DFT results

cadmium germanium phosphide chalcopyrite (under uniaxial strain of +1.5% in the [100] direction) was studied in PBEsol, where its computed bandgap energy equals 0.76 eV. In experiments on CdGeP2 (chalcopyrite, I-42d), the band gap is 1.72 eV (300 K, direct, undoped). hexagonal MoZrN2 [P-6m2] (biaxial ε∥ = +1%, (0001) plane) was studied in PBEsol (remark: without LO-TO splitting), where its top zone-centre optical mode equals 587 cm⁻¹.